TaNb5 (P2/m, #10)
functional: PET-MAD-S 1.6 (machine-learned potential)
remark: without LO-TO splitting
maximum zone-center phonon frequency (no LO-TO splitting): 161 cm-1